4H-SiC, vacancy–F complex (V_Si–F_C), on a hexagonal Si lattice site and a quasi-cubic C lattice site, total spin moment 1 μB in the +2 charge state and 2 μB in the +1 charge state / DD-r2SCAN (remark: may be a broken-symmetry spin state; such values missed their lab check) / vertical optical emission energy, conduction band to defect, charge +2 before capture: 2.27 eV / E_opt (vertical), electron photoionization to the conduction band from charge +1: 2.83 eV / E_em^vert (h⁺ capture, initial q = +1): 0.67 eV / vertical optical transition energy for hole ionization at q = +2: 1.23 eV
Cl/Si0.5Ge0.5(100)-(2×1) (two Cl per dimer, one on each atom), reaction Cl* + AsH3 → AsH2* + HCl, cell footprint 1.22 nm², gas pressure set to 10 Pa / transition-state theory on HSE06-D3(BJ)//r2SCAN+rVV10 (remark: r2SCAN+rVV10 missed its lab check on sticking probabilities; one random arrangement of the alloy) / log10(net TOF / s⁻¹) at 150 °C, without competing reactions: -7.4 / log10(net TOF / s⁻¹) at 250 °C, without competing reactions: -5.7 / log10(net TOF / s⁻¹) at 350 °C, without competing reactions: -4.6 / log10(net TOF / s⁻¹) at 450 °C, without competing reactions: -3.8
polar Pca2₁ Hf0.5Zr0.5O2 containing Co on 6.25% of cation sites together with compensating O-site vacancies on 3.12% of O sites, cell relaxed to zero stress, single Hf15Zr15Co2O62 SQS, all units switched together via the tetragonal structure / r²SCAN (remark: the same calculation in r2SCAN+rVV10 missed its lab check; the tetragonal structure is distorted; real films switch at far lower fields) / E_c,int from the path's maximum slope, forward direction: 12.0 MV/cm / backward intrinsic coercive field (maximum-slope estimate from the switching path): 8.7 MV/cm
P_ad on RhAl(110) (mixed Al/Rh termination), P areal density 1.3 nm⁻², minimum-energy site / rev-vdW-DF2 / P vibrational frequency (lowest of three modes, frozen lattice): 90 cm^-1 / P vibrational frequency (second highest of three modes, frozen lattice): 271 cm^-1 / highest of the three P normal-mode frequencies in a rigid host: 297 cm^-1